First-principles data

| Compound | Symmetry | Case | Functional | Remark | Result | measured |
|---|---|---|---|---|---|---|
| Sn$_{2}$Sr$_{3}$O$_{7}$ | No. 63 | - | r2SCANh | without LO-TO splitting | highest Γ-point phonon frequency 788 cm-1 | - |
| CaV2O5 | Pmmn | - | r2SCAN+U | - | net magnetization 0.00 μ_B/atom | - |
| WC-type MoN | P-6m2 | - | DFT-r2SCAN | - | ω$_{p}$,mid/ω$_{p}$,max (principal values) 0.85; solar absorptivity of a planar surface 33 %; T$_{vis}$ (daylight, 10 nm thick film) 54 %; −ε′/ε″ (532 nm) 0.00; R(532 nm) 37 %; difference in reflectivity between polarization directions at a wavelength of 532 nm 18 points | - |
| Th3C2Br | P63/mmc | - | DFT-r2SCAN | - | heat of formation -0.81 eV atom⁻¹ | - |
| ZnOsSc$_{2}$ | No. 123 | - | DFT-r2SCAN | - | root-mean-square Fermi speed ⟨v_F²⟩^(1/2) 5.44 10⁵ m/s; plasma energy along the a direction 4.42 eV; plasma frequency ω$_{p}$ along b 4.42 eV; c-axis plasma frequency 5.32 eV | - |
| Ce$_{2}$Cs$_{2}$Te$_{5}$ | No. 64 | - | r2SCAN+rVV10 | - | net magnetization 0.00 μ_B/atom | - |
| BeCu$_{2}$SiTe$_{4}$ | No. 121 | - | r2SCAN's bands fitted to HSE06's (with spin-orbit coupling) | - | E$_{g}$ of the adopted band structure in HSE06 with spin-orbit interaction 0.64 eV | - |
| Al$_{2}$Os$_{2}$ThB | No. 123 | - | DFT-r2SCAN | - | heat of formation -0.58 eV atom⁻¹ | - |
| Cu$_{6}$Li | No. 148 | - | phonons alone in r2SCAN, at 300 K | - | electron λ$_{mfp}$ (300 K, r2SCAN, any SOC correction applied) 27.5 nm; ρ$_{ph}$(300 K) from r2SCAN with any SOC correction 3.10 μΩ-cm | - |
| chalcopyrite GaCuTe$_{2}$ | No. 122 | - | r2SCAN+rVV10 | - | max. principal κ$_{L}$ (300 K, BTE, r2SCAN) 13.14 W/(m K) | - |
| TlRhSm$_{4}$ | No. 216 | - | anisotropic Eliashberg theory in r2SCAN | - | superconducting transition temperature from anisotropic Eliashberg theory with the r2SCAN functional 0.6 K | - |
| Sn4S5 | I4/m | - | r2SCAN+rVV10 | - | shear modulus μ 22 GPa; Young's modulus 59 GPa | - |
| CuGePS | No. 29 | - | r2SCANh, of the electrons alone, at long wavelengths | - | birefringence 0.093; refractive index n 3.165 | - |
| RbCu4Se3 | P4/mmm | - | DFT-PBEsol | - | calculated band gap E$_{g}$ 0.00 eV | - |
| Pb$_{3}$Hg$_{8}$ | No. 2 | - | Meep, on r2SCAN | - | WGP ER (λ = 248 nm) 12.1 dB; wire grid polarizer transmission (248 nm) 42 % | - |
| YRuB2 | Pnma | (201) surface | DFT-r2SCAN | - | γ$_{surf}$ 2.13 J/m² | - |
| Cu$_{3}$CoY$_{4}$ | No. 6 | wavelength: 555, thickness: 200 | DFT-r2SCAN | - | CIELAB b* 6; chroma C* 6; solar absorptivity of a planar surface 39 %; T$_{vis}$ (daylight, 200 nm thick film) 0.00 %; spectral bandwidth of optical hyperbolicity 0.00 eV; difference in reflectivity between polarization directions at a wavelength of 555 nm 13 points | - |
| As2OS2 | P-1 | - | r2SCAN+rVV10 | - | V/N 20.1 Å3/atom | - |
| chalcopyrite GaCuS$_{2}$ | - | - | DFT-HSE06 | - | calculated min. direct gap 2.15 eV; D$_{calc}$ 4.32 g/cm3; energy above the convex hull of competing phases -103 meV atom⁻¹ | band gap = 2.43 eV (chalcopyrite, direct), density = 4.45 g/cm³ (single crystal) |
| V3Sn | Cmcm | - | r2SCAN, for the best-conducting or the mean polarisation | above a zero of ε1 at 0.62 eV that is too damped to count | lowest plasmon energy for the electric field along the most conductive direction or averaged over directions 18.24 eV | - |
| Zn$_{3}$TeS$_{2}$ | No. 9 | - | DFT-r2SCAN | - | max. principal κ$_{L}$ (300 K, BTE, r2SCAN) 15.03 W/(m K) | - |
| LuSe2 | C2/m | temperature: 300 | Boltzmann equation in the hybrid HSE06 | - | average lattice thermal conductivity at 300 K from the Boltzmann transport equation (HSE06) 3.84 W/(m K); lowest directional lattice thermal conductivity at 300 K from the Boltzmann transport equation with HSE06 1.39 W/(m K); ratio of κ$_{L}$ along the most conductive direction to that along the least conductive at 300 K (Boltzmann transport, HSE06) 3.89; avg. phonon linewidth/frequency (300 K, BTE, HSE06) 1.60 %; relative coherence contribution to the lattice thermal conductivity at 300 K (BTE, HSE06) 1.96 % | - |
| Ag4SiO4 | P42/n | - | DFT-r2SCAN | - | D$_{calc}$ 6.65 g/cm3; energy above the convex hull of competing phases -9 meV atom⁻¹; E$_{coh}$ 4.17 eV atom⁻¹ | - |
| Bi$_{4}$SiS$_{7}$ | No. 164 | - | BSE on r2SCAN | - | linear dichroism at the S 1s absorption edge 0.18 Mb; E$_{CBM}$ − E$_{peak}$ for the first S K-edge XANES peak (BSE) -0.9 eV | - |